Simulation summary

Compound; Space group; Case; Theory; Remark; Result
NbS; I4_1md; -; rSCAN; doubtful: it includes the strain energy of another functional's geometry; total energy with respect to the NiAs structure type -5.20 meV atom⁻¹
In2SnF4; I4/mmm; -; DFT (LDA); -; calculated VBM–CBM gap 0.25 eV
LaH2Br; R-3m; -; vdW-DF; -; effective mass of electrons 3.69 mₑ
PtTaNbTe6; Cm; -1.5% isotropic strain within the (001) plane; HSE12s; -; electronic density of states near the Fermi level (within about 0.2 eV) 0.199 states/eV per atom